AgBiCl6Fr2 (space group Fm-3m, no. 225) by DFT-r2SCAN => average high-frequency dielectric constant 3.842, n_avg (long-wavelength limit, mean over directions) 1.960, signed birefringence (n_ε − n_ω) 0.000
HgMg2Se4Zn (space group P-4m2, no. 115) by DFT-PBEsol (remark: doubtful) => average high-frequency dielectric constant 6.880, c-axis lattice thermal conductivity at 300 K 0.830 W/m-K, n_avg (long-wavelength limit, mean over directions) 2.623
LaO8ScV2 (space group I-4m2, no. 119) by DFT-PBEsol => average high-frequency dielectric constant 4.726, n_avg (long-wavelength limit, mean over directions) 2.174, signed birefringence (n_ε − n_ω) 0.236
Mg3BAsO3 (space group P63/mmc) by DFT-PBEsol (remark: doubtful) => average high-frequency dielectric constant 7.335, n_avg (long-wavelength limit, mean over directions) 2.708